Simulation summary

At the r2SCAN, harmonic level, tetragonal cesium copper sulfide (CsCu4S3) (P4/mmm) (element: Cu) shows a square root of the one-axis MSD of copper atoms at 298 K calculated with the r²SCAN functional of 0.152 Å.

According to r2SCAN, tetragonal scandium copper hydride (ScCuH) (P4/nmm) has an intrinsic resistivity at 300 K of 16 micro-ohm cm.

According to PBEsol, rhombohedral calcium titanium nitride (CaTi3N4) (R-3m) has a thermal pressure coefficient at 300 K (PBEsol) of 6.07 MPa/K.

At the PBE level, AuTlAl4 (P4/mmm) shows a theoretical bandgap of 0.0 eV.

According to r2SCAN, tetragonal titanium niobium rhodium hydride (TiNbRhH2) (P4/nmm) has a formation enthalpy of -0.5 eV per atom.

According to r2SCAN, tetragonal cesium aluminum hydride (CsAlH4) (I41/amd) has a volume per atom of 19 Å3/atom.

At the r2SCAN level, Li2Ga2Te3S (C2) shows a formation enthalpy of -0.8 eV per atom.

According to HSE06, CsLiS (P4/nmm) has a theoretical bandgap of 3.5 eV.

At the r2SCAN level, rhombohedral sodium copper oxide (NaCu3O2) (R-3m) shows a formation enthalpy of -0.7 eV per atom.

According to HSE06, monoclinic Sr2P2Se6 (P21/c) has a theoretical bandgap of 3.2 eV.

According to PBEsol, Zr2SiAsPo2 (P-4m2) has an electrical resistivity anisotropy ratio (max/min) of 12.57, a ρph(300 K) along the most conductive axis of 13.81 micro-ohm cm, a square-wire resistivity ρ (w = 8 nm, T = 300 K) of 29.7 micro-ohm cm, a Drude relaxation time at 300 K of 20.4 fs, a DFT-PBEsol intraband plasma frequency of 3.47 eV and a Ziman resistivity ρe-ph at T = 77 K of 2.67 micro-ohm cm.

At the HSE06 level, BeO (Fm-3m) shows a magnetic moment per atom of 0.0 μB per atom.

At the r2SCAN+rVV10 level, monoclinic YCBr (C2/m) shows a spin polarization P of the electric current (P < 0 for minority spin) of 0.0 %, an rms electron velocity at the Fermi level of 7.08 10⁵ m/s, a resistivity–mean free path product of 25.6 10⁻¹⁶ Ω m², a minimum ρλ over the transport axes of 13.6 10⁻¹⁶ Ω m², a largest principal value of the plasma frequency tensor of 5.25 eV and an average basal-plane plasma frequency ωpl of 4.65 eV.

According to r2SCAN+rVV10, orthorhombic CsBi2ClF6 (Pnnm) has a static k value of 16.

According to r2SCAN+rVV10, PaCl4 (I41/amd) has a magnetic moment per atom of 0.0 μB per atom.

At the r2SCAN level, monoclinic P2S3 (C2) shows an optical dielectric constant of 5.72.

According to Boltzmann equation in r2SCAN, orthorhombic calcium cobalt platinum oxide (CaCo2PtO6) (Cmcm) (temperature: 300) has a direction-averaged lattice contribution to the thermal conductivity at 300 K from Boltzmann transport theory at the r2SCAN level of 24.65 W/m·K and a relative coherence contribution to the lattice thermal conductivity at 300 K (BTE, r2SCAN) of 1 %.

According to r2SCAN, monoclinic rubidium vanadium molybdenum oxide (RbVMoO6) (Cc) has a crystal density of 4.09 g cm⁻³, an energy above the convex hull of competing phases of 9 meV per atom and an atomization energy per atom of 5.46 eV per atom.

According to r2SCAN, orthorhombic potassium palladium arsenide (K5Pd2As2) (Cmcm) has a volume per atom of 30 Å3/atom.

According to r2SCAN+rVV10, tetragonal LiPH2 (P-421m) has a crystal density of 1.24 g cm⁻³ and an atomization energy per atom of 2.70 eV per atom.

At the r2SCAN+rVV10 level, monoclinic As2O3 (Cc) shows a magnetic moment per atom of 0.0 μB per atom.

According to r2SCAN+rVV10, Sr4Sb2O (I4mm) has a crystal density of 4.78 g cm⁻³, an energy above the convex hull of competing phases of -78 meV per atom and an atomization energy per atom of 4.16 eV per atom.

According to HSE06, TlCuZrSe3 (Cmcm) has a theoretical Eg (direct) of 1.09 eV, a theoretical Eg^SOC of 0.99 eV, a crystal density of 6.80 g cm⁻³ and an energy above the convex hull of competing phases of -16 meV per atom.

According to r2SCAN, orthorhombic K2SiAs2 (Ibam) has a volume per atom of 30 Å3/atom.